Simulation summary

When AgCsBr₂ in R3̄m, #166 (constrained to the RbAgBr₂ lattice) is calculated with PBEsol (remark: without LO-TO splitting), the highest zone-center phonon frequency is 135 cm-1.